Within r2SCAN (VASP), one N atom in place of Si at a (4,4) stacking fault (quadruple Shockley type) on the (0001) plane of hexagonal SiC (silicon carbide) (space group #186) (4H stacking, Zhdanov indices ordered towards the Si face, total charge +1 e) (remark: not checked against measurements; uncertain by about 0.01 eV from the potential step across the fault) is found to have an energy change on moving the guest from a bulk cubic site on its lower-energy side of the polar fault to the site nearest the fault plane (negative if bound) of 0.179 eV and an energy change on moving the guest from a bulk cubic site on its lower-energy side of the polar fault to the lowest-energy site near the fault (negative if bound) of 0.107 eV.
Within scalar-relativistic MP2, the Sn + Ta system (two neutral atoms in free space) (lowest state found, classical two-body scattering using the repulsive portion of V(R), COM collision energy) (remark: not checked against measurements; less sure, as one determinant describes the pair poorly) is found to have a momentum-transport cross section for collisions at 100 eV of 5.52 Å².
the reaction MoOBr2* → MoBr2* + O* on Mo(110) was studied in rev-vdW-DF2 (remark: the saddle has no imaginary mode on a rigid slab; the barrier may be too low, as DFT didn't follow the whole path), where its Mo-O bond length in the transition state (breaking bond) equals 2.46 Å, its Bader charge on the adsorbate in the transition state (net) equals -1.73 e and its zero-point energy contribution to the forward activation barrier equals 0.00 eV.
Within rev-vdW-DF2, a 2 QL α-In₂Se₃ film (AbBcA BaCcB from bottom to top, four-coordinate sides on the outside) (stacking listed bottom to top, anions in uppercase, symmetric dual-gate doping, electronic temperature 300 K, fixed atomic positions) (remark: not checked against measurements) is found to have a proportion of carriers residing in layer 1 from the bottom for a total sheet hole density of 3×10¹³ cm⁻² of 0.53, a proportion of carriers residing in layer 2 from the bottom for a total sheet hole density of 3×10¹³ cm⁻² of 0.47, a proportion of carriers residing in layer 1 from the bottom for a total sheet hole density of 1×10¹³ cm⁻² of 0.54, a proportion of carriers residing in layer 2 from the bottom for a total sheet hole density of 1×10¹³ cm⁻² of 0.46, a proportion of carriers residing in layer 1 from the bottom for a total sheet hole density of 0.3×10¹³ cm⁻² of 0.55 and a proportion of carriers residing in layer 2 from the bottom for a total sheet hole density of 0.3×10¹³ cm⁻² of 0.45.
Si_Ca–V_Ca defect complex in orthorhombic CaSi (calcium monosilicide) (space group #63) was studied in r2SCAN (remark: this method missed its lab check on diffusion in compounds; uses lower magnetic states in which it wasn't relaxed), where its effective defect formation energy in the stoichiometric compound at 300 °C equals 3.58 eV.
a bilayer of WSSe (Se-W-S from the bottom) on MoSSe (Se-Mo-S from the bottom) sliding from AbA BaB to AbA CbC stacking (sites labeled bottom to top, uppercase for anions and lowercase for cations, strained to the same lattice parameter) was studied in HSE06-D3(BJ) on r2SCAN+rVV10 geometries (remark: not checked against measurements), where its change in the potential step ΔV = V(vacuum above) − V(vacuum below) equals 10.5 mV and its switchable out-of-plane polarization P_2D (half the absolute change in dipole per area) equals 0.046 pC/m.
The reaction O-H* + Hf(MeCp)2Me(OMe) → O-Hf(MeCp)2Me* + MeOH (Hf(MeCp)2Me(OMe) = methoxo(methyl)bis(methylcyclopentadienyl)hafnium) at a full inhibitor layer of butylphosphonic acid (bound by BuPO3H2 + OH* → PC4H10O3* + H2O; 3.3 per nm²), less one molecule per cell, on amorphous HfO2 with 6.7 OH per nm² (1.19 nm² cell, gas at 10 Pa) was studied in transition-state theory on ωB97M-V//r2SCAN+rVV10 (remark: not checked against measurements; a product has no bond to the surface, and might desorb; from a constrained structure, not a true saddle; one patch of a glass that a learned potential made; with estimated vibrations), where its log10 of the net rate per site in s⁻¹ at 150 °C, ignoring competing reactions equals -1.4, its log10 of the net rate per site in s⁻¹ at 250 °C, ignoring competing reactions equals -1.6 and its log10 of the net rate per site in s⁻¹ at 350 °C, ignoring competing reactions equals -2.0.
Within r2SCAN+rVV10, SiH₂Cl₂ on unpassivated, bare W(110) (non-dissociative adsorption, θ = 0.88 nm⁻²) (remark: at best metastable, as a reacted form is lower in r2SCAN+rVV10) is found to have a shortest bond from adsorbate Si to surface W of 2.50 Å, a shortest bond from adsorbate Cl to surface W of 2.61 Å, a shortest bond from adsorbate H to surface W of 1.81 Å, a maximum change in Si–H bond length upon adsorption of 0.250 Å and a maximum change in Si–Cl bond length upon adsorption of 0.198 Å.